formula & symmetry & expt. & method & speed of sound (longitudinal, polycrystalline) [km s⁻¹] & polycrystalline transverse sound velocity [km s⁻¹] & Θ$_{D}$ (elastic) [K] \\
\hline
ordered AlAs$_{0.5}$P$_{0.5}$ & P2$_{1}$/m, no. 11 & - & PET-OMAD-S (machine-learned potential) & 6.120 & 3.353 & 395.1 \\
rock-salt NaCl & - & longitudinal speed of sound = 4.51 km/s (halite), transverse speed of sound = 2.71 km/s (rock salt, 293 K), Debye temperature = 322 K (from elastic constants at 0 K) & GGA-PBEsol & 4.641 & 2.655 & 314.0 \\
zinc-blende CdTe & - & longitudinal speed of sound = 3.4 km/s (zincblende, 300 K), transverse speed of sound = 1.7 km/s (zincblende, 300 K), Debye temperature = 162.7 K (single crystal, from elastic constants) & bond-order (force field) & 3.149 & 1.642 & 168.7 \\
Ta$_{3}$Sb & Pm$\bar{3}$n, no. 223 & - & SevenNet-0 (machine-learned potential) & 4.676 & 2.304 & 290.5 \\
Co2Ag & I4/mmm & - & GGA-PBEsol & 5.112 & 2.636 & 377.9 \\
ordered AlP$_{0.25}$As$_{0.75}$ & Pm, no. 6 & - & GGA-PBEsol & 6.152 & 3.417 & 403.1 \\
Al$_{2}$InGa$_{3}$N$_{6}$ & C2/m, no. 12 & - & GGA-PBE & 7.529 & 4.279 & 659.5 \\
B1 CsI & - & CsI (CsCl structure, Pm-3m): Debye temperature = 126 K (298 K, from elastic constants); CsI (CsCl type, Pm-3m): longitudinal speed of sound = 2.225 km/s (286 K, Hill average from single-crystal constants, ultrasonic pulse), transverse speed of sound = 1.276 km/s (286 K, Hill average of single-crystal elastic constants, ultrasonic pulse) & PBE+D4 & 2.013 & 1.056 & 91.01 \\
Al$_{6}$AsP$_{5}$ & Cm, no. 8 & - & PET-OMat-S (machine-learned potential) & 7.446 & 4.240 & 506.3 \\
B3 AlSb & - & longitudinal speed of sound = 4.91 km/s, transverse speed of sound = 2.84 km/s, Debye temperature = 292 K (zincblende, 300 K) & r²SCAN+D3(BJ) & 4.890 & 2.772 & 298.3 \\
Sr$_{2}$ZrSnO$_{6}$ & Fm$\bar{3}$m, no. 225 & - & rigid-ion Morse (force field) & 7.144 & 4.064 & 559.1 \\
NiAs2 & Fm-3m & - & PET-OMat-S (machine-learned potential) & 4.890 & 2.177 & 284.6 \\
diamond-cubic Ge & - & longitudinal speed of sound = 5400 m/s (low frequency), transverse speed of sound = 3.18 km/s (298 K, quasi-isotropic), Debye temperature = 366 K (cubic, 300 K) & LDA & 5.153 & 3.163 & 371.8 \\
normal spinel Zn$_{2}$SnO$_{4}$ & - & - & GGA-PBE & 5.849 & 2.750 & 402.7 \\
ordered Zn$_{0.75}$Cd$_{0.25}$Se & P$\bar{4}$3m, no. 215 & - & PET-OMAD-S+D3(BJ) (machine-learned potential) & 4.142 & 2.075 & 243.8 \\
As$_{2}$PN$_{5}$ & Cm, no. 8 & - & GGA-PBEsol & 6.570 & 4.042 & 604.6 \\
In$_{3}$Al$_{3}$As$_{5}$P & Cm, no. 8 & - & PET-OMAD-S (machine-learned potential) & 4.696 & 2.538 & 288.8 \\
Zn2HfGeO6 & R3 & - & GGA-PBEsol & 6.689 & 3.541 & 538.5 \\
ordered In$_{0.5}$Ga$_{0.1}$Al$_{0.4}$P & Pm, no. 6 & - & MACE-MPA-0+D3(BJ) (machine-learned potential) & 5.841 & 3.056 & 358.3 \\
Cu4BrCl3 & P-43m & - & PBE+SOC & 3.762 & 1.610 & 197.0 \\
Sn$_{5}$SiGe$_{6}$ & P31m, no. 157 & - & GFN1-xTB (tight binding) & 4.288 & 2.095 & 233.1 \\
Li$_{3}$NbTe$_{3}$S & R3m, no. 160 & - & GGA-PBEsol & 2.130 & 1.147 & 119.7 \\
Si$_{3}$As$_{4}$ & P$\bar{4}$3m, no. 215 & - & GGA-PBE & 5.140 & 3.046 & 357.6 \\
ordered SnSi$_{0.5}$Ge$_{1.5}$N$_{4}$ & Pm, no. 6 & - & GGA-PBEsol & 6.101 & 3.309 & 466.6 \\
CdO & Fm-3m & Debye temperature = 450 K & rSCAN & 5.223 & 2.573 & 364.6 \\
ordered Mg$_{0.25}$Hg$_{0.25}$Cd$_{0.5}$Te & I$\bar{4}$, no. 82 & - & GGA-PBEsol & 3.138 & 1.508 & 155.7 \\
Al$_{5}$InP$_{4}$As$_{2}$ & Cm, no. 8 & - & GFN1-xTB (tight binding) & 5.679 & 3.021 & 357.3 \\
YGaAl$_{2}$O$_{6}$ & R3, no. 146 & - & GGA-PBE & 7.572 & 4.053 & 618.7 \\
Ga6As5N & P31m & - & PET-MAD-S 1.6 (machine-learned potential) & 5.037 & 2.936 & 354.6 \\
Al6GaBP8 & F-43m & - & GFN1-xTB (tight binding) & 7.119 & 3.869 & 470.5 \\
Cs3KSe6 & Cm & - & GGA-PBE & 2.086 & 1.195 & 116.7 \\
cubic SrZrO3 & Pm-3m & - & GGA-PBE & 7.263 & 4.179 & 567.2 \\